With GGA-PBEsol, we obtain for Co2 Ni8 Pd1 Pt1 (space group C2/m) an average distance from Pd to its 12 nearest neighbors of 2.530 Å and an average distance from Pt to its 12 nearest neighbors of 2.529 Å. With GGA-PBEsol, we obtain for Ni5 Pd2 Pt1 (space group Cmmm) an average distance from Pd to its 12 nearest neighbors of 2.581 Å. With r2SCAN meta-GGA, we obtain for FeCo6Pd2 (space group C2/m) an average distance from Pd to its 12 nearest neighbors of 2.612 Å.